DFT results

The (111) surface of CaTi2O5 [Pbam] (ending in Ca over 2 O, from the bulk band edges) was studied in DFT-HSE06, where its ionization energy equals 7.3 eV.